Computed values

rev-vdW-DF2 run on intermetallic MoWAu8 (Cmmm) finished: calculated band gap = 0.00 eV
DSH run on Al3As2P (P3m1), under uniaxial strain of +2% in the [1-100] direction, other dimensions fixed finished: calculated band gap = 2.17 eV
evGW0@r2SCAN run on BaSrH3Br (C2/m) finished: calculated band gap = 4.07 eV
HISS run on Al2Cu2SeTe3 (C2) finished: calculated band gap = 2.51 eV
HSE06 hybrid DFT run on intermetallic AlPdAu6 (I4/mmm) finished: calculated band gap = 0.00 eV
HSE06 hybrid DFT run on sodium copper iodide (Na4CuI5) (Immm) finished: calculated band gap = 3.17 eV
r2SCAN+rVV10 run on intermetallic ScTiCu4Al2 (P4/mmm) finished: calculated band gap = 0.00 eV
HSE06 hybrid DFT run on Lu2O7Zr2 pyrochlore finished: calculated band gap = 4.00 eV
HSE06 hybrid DFT run on intermetallic CuRhAl2 (P4/mmm) finished: calculated band gap = 0.00 eV
vdW-DF2 run on iron cobalt germanide (Fe3Co4Ge) (P4/mmm), at 8 GPa finished: calculated band gap = 0.00 eV
r2SCAN+SOC run on yttrium cobalt ruthenium phosphide (Y2CoRu3P4) (C222) finished: calculated band gap = 0.00 eV
DFT (PBEsol) run on C2SiTi (P-4m2), at 4.5 GPa finished: calculated band gap = 0.35 eV
HSE06 hybrid DFT run on magnesium sulfide (MgS) (R3m) finished: calculated band gap = 4.52 eV
PBE0 run on silver strontium tin chloride (Ag2SrSnCl6) (R3) finished: calculated band gap = 5.02 eV
HSE06 hybrid DFT run on tin scandium telluride (SnSc2Te4) (R-3m) finished: calculated band gap = 0.80 eV
PBEsol+DMFT run on niobium tungsten sulfide (NbW3S8) (R-3m) finished: calculated band gap = 0.00 eV
HSE06 hybrid DFT run on CaF2-type Al2Pt, [001] axis strained uniaxially by -1.2% finished: calculated band gap = 0.00 eV [measured: unstrained Al2Pt (Fm-3m): band gap 0 eV (a metal, no gap)]
HSE06 hybrid DFT run on AsLi2O8PSr2 (Amm2) finished: calculated band gap = 5.64 eV
DFT-LDA run on Al2Mg2SeTe4 (P-3m1) finished: calculated band gap = 0.82 eV
HSE06 hybrid DFT run on Br2I2MoO (C2/m), +1.5% isotropic strain within the (001) plane finished: calculated band gap = 0.00 eV
DFT (PBEsol) run on BaMgS2O8 (R-3) finished: calculated band gap = 6.12 eV
DD-PBE0 run on Br6GePbTl2 (R3) finished: calculated band gap = 3.31 eV
B1WC run on Ba2MgF6 (I4/mmm), -0.75% biaxial strain in the (001) plane finished: calculated band gap = 8.56 eV
DFT-LDA run on intermetallic Mg6InSn (P4/mmm) finished: calculated band gap = 0.00 eV
DFT (PBEsol) run on CdGeLi2S2Te2 (Fmm2) finished: calculated band gap = 0.37 eV
HSE06 hybrid DFT run on intermetallic Mn2FeNi9 (P-3m1) finished: calculated band gap = 0.00 eV
SCAN+rVV10 run on S2SeSn4Te (Pm) finished: calculated band gap = 0.52 eV
MS0 run on inverse perovskite OSnSr3 (remark: doubtful: the gap is so narrow that the bands may be crossed or inverted) finished: calculated band gap = 0.03 eV
HSE06 hybrid DFT run on C11b PdTi2, [100] axis strained uniaxially by -1.5% finished: calculated band gap = 0.00 eV
DFT-LDA run on hafnium copper silicide (HfCu2Si2) (I4/mmm) finished: calculated band gap = 0.00 eV
HSE06 hybrid DFT run on zinc-blende TeZn, [111] axis strained uniaxially by -0.8% finished: calculated band gap = 2.22 eV [measured: unstrained TeZn (zinc blende, F-43m): band gap 2.25 eV]
HSE06 hybrid DFT run on Bi2GeSb2Te7 (P-3m1) finished: calculated band gap = 0.69 eV